Simulation summary

Compound, Symmetry, Case, Functional, Remark, Result
M'-yttrium orthotantalate, -, "Ta-site In (In_Ta), 1 of 4 replaced", HSE06 hybrid DFT, doubtful: it includes the strain energy of another functional's geometry, substitutional energy 9.55 eV
AcScTeO6, "P312, no. 149", "neutral interstitial Sc (Sc_i), 27-atom cell, chemical potentials of the pure elements", DFT-LDA, doubtful: it includes the strain energy of another functional's geometry, ΔE_f -3.20 eV
La2Ir3AgSb4, "C222, no. 21", "Sb-site Ga (Ga_Sb) (site 3 of 3), 1 of 12 replaced", HISS, -, density of states N(E) averaged over approximately E_F ± 0.4 eV 0.351 states/eV per atom
Y3GaSe2, "Immm, no. 71", -, r2SCAN meta-GGA, -, density of states N(E) averaged over approximately E_F ± 0.2 eV 0.205 states/eV per atom
ScHfRhZn, "F-43m, no. 216", "neutral Hf-on-Zn antisite (Hf_Zn), 32-atom cell, chemical potentials of the pure elements", r2SCAN+SOC, doubtful: it includes the strain energy of another functional's geometry, ΔE_f 1.89 eV
anti-bixbyite trizinc dinitride, -, "N-site Ge (Ge_N) (site 1 of 2), 1 of 16 replaced", r2SCAN+rVV10, -, total spin moment per cell 1.074 μ_B; largest atomic spin magnetic moment 0.256 μ_B
(101) TiW4 surface, "I4/m, no. 87", film 8.6 angstroms in thickness, DFT (PBEsol), -, surface energy γ 3.75 J/m2
Cu2HgSiO4, Pmn21, -, HSE06 hybrid DFT, -, calculated band gap E_g 0.23 eV